Simulation summary

formula	symmetry	case	method	remark	result
(001)-oriented polar orthorhombic Hf0.5Zr0.5O2 (space group Pca2_1) between short-circuited (110)-oriented molybdenum electrodes	-	8 cation planes thick, ordered alloy, bcc Mo strained to fit the film, abrupt single-domain model, polarization counted from cubic fluorite, with 1 O removed for each outermost cation at its top interface, at the top electrode	RPBE on r2SCAN+rVV10 geometries	the same calculation in r2SCAN+rVV10 missed its lab check; includes any change in the interface's bonding	change in the electron barrier on polarization switching (pointing away from the electrode minus toward it) 0.85 eV
gas-phase dissociative electron attachment e⁻ + W(O)Me → WO⁻ + CH3	-	-	ωB97M-V//ωB97X-D3(BJ)	not checked against measurements	thermochemical threshold energy at 0 K 1.68 eV
Hf3Ni4Ge4	Immm	r2SCAN-relaxed structure, a < b < c	r2SCAN with spin–orbit coupling + Boltzmann transport with a constant mean free path	the same calculation in r2SCAN missed its lab check; so anisotropic that a polycrystal's value can lie far from the mean	apparent carrier density from the size of the mean Hall coefficient at 295 K 0.734 ×10²² cm⁻³; Hall mobility at 295 K per nm of mean free path 2.25 cm²/(V s)
low quartz (silicon dioxide)	-	H_i–H_i, charge -1, spin 1/2, about C2 symmetry, nucleus: O with 2 Si at 1.60 to 1.61 Å, 2.4 Å from the atom with the most spin, mean of 2 alike	HSE06	this charge is never the stable one	net p spin on the atom (in its PAW sphere) 0.005 electrons
vacancy-compensated antipolar Pbca-ZrO2 (12.5 cation% Al, 6.25 cation% Si, 3.12% of O sites vacant)	-	cell and ions relaxed to zero stress, single Zr26Al4Si2O62 SQS cell	HSE06 on r2SCAN+rVV10 geometries	not checked against measurements; the polar phase is strongly distorted	energy relative to the polar Pca21 phase -26.6 meV per formula unit
the reaction CNH2* → NH2* + C* on Ru/Si-terminated CsCl-type RuSi(110)	-	-	harmonic transition-state theory on RPBE//rev-vdW-DF2	the surface itself rearranges; a lower minimum than the products' lies just after the saddle	log10 of the backward rate constant in s⁻¹ (300 °C, per site at unit coverages) 6.5
gas-phase reaction Sn(OtBu)2 → Sn(OH)(OtBu) + Me2C=CH2	-	-	ωB97M(2)//PBE0-D3(BJ)	not checked against measurements	reaction enthalpy at 298 K 61.2 kJ/mol
bare TiN(100) slab	-	reaction MoCl5 → MoCl4* + Cl* at a full inhibitor layer of aniline (bound by aniline → C6H6N* + ½ H2; 4.5 per nm²), less one molecule per cell,, 1.78 nm² supercell, gas pressure 10 Pa	transition-state theory on optB88-vdW//r2SCAN+rVV10	not checked against measurements; from a constrained structure, not a true saddle; the adsorbed precursor is ionized, so this holds only at about one per cell; the top may be a constrained point on the way into the layer; with estimated vibrations	log10 of the net rate per site in s⁻¹, ignoring competing reactions (250 °C) 4.1; log10 of the net rate per site in s⁻¹, ignoring competing reactions (400 °C) 4.1; log10 of the net rate per site in s⁻¹, ignoring competing reactions (550 °C) 4.0
IGZO	P2/m	Ga_i center, Ga and Zn ordered in rows, charge +2, spin 1/2, about Cs symmetry, nucleus: Ga with 4 O at 1.86 to 1.93 Å and 1 In at 2.47 Å, part of the defect, 2.47 Å from the atom with the most spin	r2SCAN on HSE06 geometries	this charge is never the stable one; the isotropic part lacks core polarization; in a test radical the isotropic part was over 25% off the all-electron value	isotropic ⁶⁹Ga hyperfine coupling a 975 MHz; axial ⁶⁹Ga hyperfine coupling b (A∥ = a + 2b) 37.3 MHz
the aqueous oxidation of the Si-Sn bond of SiH3-SnH3 (a cluster model of SiGeSn) by H2O2	-	3 further explicit waters, etchant at 1 mol/L, an alternative to the lowest path found, multistep oxidation	DLPNO-CCSD(T)/CBS//B3LYP-D4 plus ωB97M-V/SMD solvation	this method missed its lab check	Gibbs energy barrier at 25 °C (largest rise from the reactants or any minimum reached first) 128.8 kJ/mol
heavily doped InAs (F-43m) with 3.12% substitution of As by Se ([Se] = 5.6×10²⁰ cm⁻³)	-	neutral dopants in a periodic supercell, lattice constants fixed at the undoped r2SCAN+rVV10 values, without SOC	TASK on r2SCAN geometries	the same calculation in HSE06 missed its lab check; the sampled k-points may miss some valleys	rise of the absorption edge (undoped host with as many electrons in jellium) 1.363 eV; optical effective mass (undoped host with as many electrons in jellium) 0.261 m_e; unscreened plasma energy (undoped host with as many electrons in jellium) 1.71 eV
Co(CO)3(NO)/α-Al2O3(0001) (clean surface)	-	0.73 intact molecules per nm²	r2SCAN+rVV10	a bond of the surface opens	net Bader charge on the adsorbate -0.39 e; vacuum level shift on adsorption 0.06 eV